Simulation summary

compound  system  method  remark  result
the aqueous cleavage of the Si-N bond of Si(NH2)F2-NH2 (a cluster model of silicon nitride) by water (helped by H3PO4)  3 further explicit waters, etchant at 1 mol/L, associative path  r²SCAN-D4/SMD//B3LYP-D4  this method missed its lab check  ΔG_RC relative to isolated reactants (T = 25 °C) 13.7 kJ/mol; ΔG_TS1 referenced to the separate reactants (Si–O bond making and H transfer, T = 25 °C) 16.9 kJ/mol; relative Gibbs energy of intermediate 1 (adduct, 25 °C, separated reactants = 0) -26.0 kJ/mol; ΔG of TS2 vs. separated reactants (H transfer, 25 °C) -25.2 kJ/mol; relative Gibbs energy of the adduct INT2 (25 °C, separated reactants as zero) -61.8 kJ/mol; TS3 free energy referenced to the free reactants (Si-O bond making, 25 °C) -40.6 kJ/mol
the aqueous cleavage of the Si-C bond of Si(OH)3-C2H5 (a cluster model of a low-k film, as made or after a plasma) by water  3 further explicit waters, in pure water, dissociative path  LC-ωPBE-D3(BJ)/SMD//B3LYP-D4  this method missed its lab check  ΔG_RC relative to isolated reactants (T = 25 °C) 17.5 kJ/mol; Gibbs energy of the first transition state relative to the separated reactants (Si-C breaks and 3 H transfers, 25 °C) 205.3 kJ/mol; free-energy change at 25 °C from the separated reactants to the intermediate with the bond broken and the site left vacant 126.4 kJ/mol; ΔG(separated reactants → product complex) at 25 °C -71.9 kJ/mol
peracetic acid oxidation of the Si-H bond of SiF3-H in water  3 further explicit waters, etchant at 1 mol/L, multistep oxidation  PBE0-D3(BJ)/SMD//B3LYP-D4  this method missed its lab check  ΔG_RC relative to isolated reactants (T = 25 °C) 32.0 kJ/mol; ΔG_TS1 referenced to the separate reactants (Si–O bond making and H transfer, T = 25 °C) 30.3 kJ/mol; Gibbs energy of the addition intermediate at 25 °C measured from the isolated reactants 17.7 kJ/mol; Gibbs free energy of TS2 (H–O formation, Si–H and O–O cleavage, H transfer) relative to the separated reactants at 25 °C 51.5 kJ/mol; ΔG(separated reactants → product complex) at 25 °C -432.7 kJ/mol
aqueous cleavage of the Al-O bond of Al(OH)2(H2O)-OSi(OH)3 (a cluster model of a silicate of Al) by water  3 further explicit waters, in pure water, hydrolysis  PBE0-D3(BJ)/SMD//B3LYP-D4  this method missed its lab check; includes the metal's uptake of water; the metal may hold too few waters; forms with a further bridge, which can be much lower, were left out  ΔG_RC relative to isolated reactants (T = 25 °C) -22.7 kJ/mol; free energy change from the separate reactants to the Al-O bond-breaking transition state at 25 °C 21.4 kJ/mol; ΔG(separated reactants → product complex) at 25 °C 1.3 kJ/mol
aqueous cleavage of the Hf-N bond of Hf(NH2)3-NHHf(NH2)3 (a cluster model of a nitrogen-rich nitride of Hf) by F⁻  3 further explicit waters, etchant at 1 mol/L, a path on which the metal first binds the new group  ωB97M-V/C-PCM//B3LYP-D4  this method missed its lab check; includes the metal's uptake of water; the metal may hold too few waters; forms with a further bridge, which can be much lower, were left out  ΔG_RC relative to isolated reactants (T = 25 °C) -230.9 kJ/mol; activation free energy from the separated reactants to the first transition state (Hf–F bond formation) at 25 °C -203.8 kJ/mol; G(intermediate) − G(separated reactants) at 25 °C (bond intact, new non-aqua ligand on the metal) -264.5 kJ/mol; free energy of the second transition state (Hf–N bond breaking) relative to the isolated reactants at 25 °C -234.5 kJ/mol; ΔG(separated reactants → product complex) at 25 °C -271.0 kJ/mol
H3PO4-aided reaction of Si(NHSiH3)2F-NHSiH3 (SiN cluster model) with liquid water to break the Si-N bond  3 further explicit waters, etchant at 1 mol/L, associative path  ωB97M-V/SMD//B3LYP-D4  this method missed its lab check  ΔG_RC relative to isolated reactants (T = 25 °C) 30.1 kJ/mol; relative Gibbs energy of intermediate 1 (adduct, 25 °C, separated reactants = 0) 35.7 kJ/mol; TS2 free energy vs. free reactants (2 H transfers, 25 °C) 39.2 kJ/mol; relative Gibbs energy of the adduct INT2 (25 °C, separated reactants as zero) 6.8 kJ/mol; G(TS3, H transfer) − G(isolated reactants) at 25 °C 36.2 kJ/mol; G(INT3, adduct) − G(separated reactants) at 25 °C 10.4 kJ/mol
Al–O bond cleavage in Al(OH)F(H2O)-OAl(OH)2(H2O) (a cluster model of Al2O3) by F⁻ in aqueous solution  3 further explicit waters, etchant at 1 mol/L, a path on which the metal first binds the new group  ωB97M-V/SMD//B3LYP-D4  this method missed its lab check; includes the metal's uptake of water; the metal may hold too few waters; forms with a further bridge, which can be much lower, were left out  ΔG_RC relative to isolated reactants (T = 25 °C) -5.1 kJ/mol; ΔG_TS1 referenced to the separate reactants (Al–F bond making and H transfer, T = 25 °C) 4.1 kJ/mol; G(intermediate) − G(separated reactants) at 25 °C (bond intact, new non-aqua ligand on the metal) -40.9 kJ/mol; free energy of the second transition state (Al–O bond breaking) relative to the isolated reactants at 25 °C -13.1 kJ/mol; ΔG(separated reactants → product complex) at 25 °C -26.5 kJ/mol
reaction in water of the H2PO4⁻ anion with the silicon nitride model compound Si(OH)3-NH2 to break the Si–N bond  3 further explicit waters, etchant at 1 mol/L, associative path  PBE0-D3(BJ)/SMD//B3LYP-D4  this method missed its lab check  ΔG_RC relative to isolated reactants (T = 25 °C) -1.2 kJ/mol; activation free energy from the separated reactants to the first transition state (Si–O bond formation) at 25 °C 18.2 kJ/mol; Gibbs energy of the addition intermediate at 25 °C measured from the isolated reactants -36.2 kJ/mol; free energy of the second transition state (Si–N bond breaking) relative to the isolated reactants at 25 °C -7.4 kJ/mol; ΔG(separated reactants → product complex) at 25 °C -59.5 kJ/mol
Ti–O bond cleavage in Ti(OH)3-OTi(OH)3 (a cluster model of TiO2) by F⁻ in aqueous solution  3 further explicit waters, etchant at 1 mol/L, a path on which the metal first binds the new group  ωB97M-V/C-PCM//B3LYP-D4  this method missed its lab check; includes the metal's uptake of water; the metal may hold too few waters; forms with a further bridge, which can be much lower, were left out  ΔG_RC relative to isolated reactants (T = 25 °C) -0.2 kJ/mol; activation free energy from the separated reactants to the first transition state (Ti–F bond formation) at 25 °C 8.0 kJ/mol; G(intermediate) − G(separated reactants) at 25 °C (bond intact, new non-aqua ligand on the metal) -30.0 kJ/mol; free energy of the second transition state (Ti–O bond breaking) relative to the isolated reactants at 25 °C 16.5 kJ/mol; ΔG(separated reactants → product complex) at 25 °C 9.4 kJ/mol
Si(SiH3)2(OH)-SiH3 + 2 HF (aqueous Si–Si cleavage, Si cluster model)  3 further explicit waters, etchant at 1 mol/L, its parts already together, associative path  LC-ωPBE-D3(BJ)/SMD//B3LYP-D4  this method missed its lab check  ΔG_RC relative to isolated reactants (T = 25 °C) 34.0 kJ/mol; Gibbs energy change at 25 °C on going from the separated reactants to transition state 1 (Si-F formation accompanied by 3 H transfers) 73.7 kJ/mol; relative Gibbs energy of intermediate 1 (adduct, 25 °C, separated reactants = 0) 72.1 kJ/mol; ΔG_TS2 (Si-Si breaking, T = 25 °C, relative to the free reactants) 122.0 kJ/mol; Gibbs free energy of the second intermediate (bond cleaved, new group on the central atom) relative to the separated reactants at 25 °C 110.2 kJ/mol; ΔG(separated reactants → product complex) at 25 °C -70.9 kJ/mol
aqueous cleavage of the Si-H bond of SiH(SiH3)2-H (a cluster model of silicon) by HF with HCl  3 further explicit waters, etchant at 1 mol/L, its parts already together, direct path with no adduct  DLPNO-CCSD(T)/CBS//B3LYP-D4 plus ωB97M-V/SMD solvation  this method missed its lab check  ΔG_RC relative to isolated reactants (T = 25 °C) 32.4 kJ/mol; ΔG‡ vs. separated reactants (Si–F formation, Si–H cleavage, 3 H transfers, 25 °C) 106.3 kJ/mol; ΔG(separated reactants → product complex) at 25 °C -42.3 kJ/mol
the aqueous oxidation of the Ge-Ge bond of GeH(GeH3)F-GeH3 (a cluster model of germanium) by H2O2  3 further explicit waters, etchant at 1 mol/L, multistep oxidation  PBE0-D3(BJ)/SMD//B3LYP-D4  this method missed its lab check  ΔG_RC relative to isolated reactants (T = 25 °C) 24.6 kJ/mol; Gibbs energy of the addition intermediate at 25 °C measured from the isolated reactants 69.8 kJ/mol; Gibbs energy of the second transition state relative to the separated reactants (2 Ge-O bonds form, Ge-Ge breaks and O-O breaks, 25 °C) 120.4 kJ/mol; ΔG(separated reactants → product complex) at 25 °C -336.3 kJ/mol
neutral aqueous hydrolysis of Al(OH)2(H2O)–SbH2 (a cluster mimicking AlSb) at the Al–Sb bond  3 further explicit waters, in pure water, hydrolysis  ωB97M-V/SMD//B3LYP-D4  this method missed its lab check; includes the metal's uptake of water; the metal may hold too few waters  ΔG_RC relative to isolated reactants (T = 25 °C) -10.2 kJ/mol; Gibbs energy of the first transition state relative to the separated reactants (Al-Sb breaks, 25 °C) 9.3 kJ/mol; Gibbs energy of the intermediate relative to the separated reactants (with the bond broken and no new group other than water on the metal, 25 °C) 1.4 kJ/mol; ΔG of TS2 vs. separated reactants (H transfer, 25 °C) 7.1 kJ/mol; ΔG(separated reactants → product complex) at 25 °C -76.3 kJ/mol
the aqueous cleavage of the Si-N bond of Si(NH2)2F-NHSiH3 (a cluster model of silicon nitride) by water  no further explicit waters, etchant at 1 mol/L, associative path  DLPNO-CCSD(T)/CBS//B3LYP-D4 plus ωB97M-V/SMD solvation  this method missed its lab check  ΔG_RC relative to isolated reactants (T = 25 °C) 11.1 kJ/mol; ΔG_TS1 referenced to the separate reactants (Si–O bond making and H transfer, T = 25 °C) 96.3 kJ/mol; relative Gibbs energy of intermediate 1 (adduct, 25 °C, separated reactants = 0) -29.0 kJ/mol; ΔG of TS2 vs. separated reactants (H transfer, 25 °C) 89.7 kJ/mol; relative Gibbs energy of the adduct INT2 (25 °C, separated reactants as zero) 36.5 kJ/mol; G_rel of the 3rd TS (Si-N bond-breaking step, T = 25 °C, zero at isolated reactants) 43.6 kJ/mol
H3PO4-induced Si–N bond scission at the Si(NH2)2-NH unit of the silicon nitride model ring Si(NH2)2NH(SiH2NH) in water  3 further explicit waters, etchant at 1 mol/L, associative path  LC-ωPBE-D3(BJ)/SMD//B3LYP-D4  this method missed its lab check  ΔG_RC relative to isolated reactants (T = 25 °C) -8.0 kJ/mol; activation free energy from the separated reactants to the first transition state (Si–O bond formation) at 25 °C 6.3 kJ/mol; relative Gibbs energy of intermediate 1 (adduct, 25 °C, separated reactants = 0) -39.3 kJ/mol; relative Gibbs energy of the adduct INT2 (25 °C, separated reactants as zero) -97.4 kJ/mol; G_rel of the 3rd TS (Si-N bond-breaking step, T = 25 °C, zero at isolated reactants) -92.7 kJ/mol; ΔG(separated reactants → product complex) at 25 °C -170.0 kJ/mol
aqueous oxidation of the Si-Si bond of SiH3-SiH3 (a cluster model of silicon) by H2SO5  3 further explicit waters, etchant at 1 mol/L, its parts already together, one-step oxidation  LC-ωPBE-D3(BJ)/SMD//B3LYP-D4  this method missed its lab check  ΔG_RC relative to isolated reactants (T = 25 °C) 26.4 kJ/mol; Gibbs energy of the transition state relative to the separated reactants (2 Si-O bonds form, Si-Si breaks, O-O breaks and 2 H transfers, 25 °C) 153.6 kJ/mol; ΔG(separated reactants → product complex) at 25 °C -477.1 kJ/mol